| formula | symmetry | method | remark | highest Γ-point phonon frequency [cm-1] |
|---|---|---|---|---|
| Cu2C2N3H2Br2 | C2/c | DFT-r2SCAN | without LO-TO splitting | 3278 |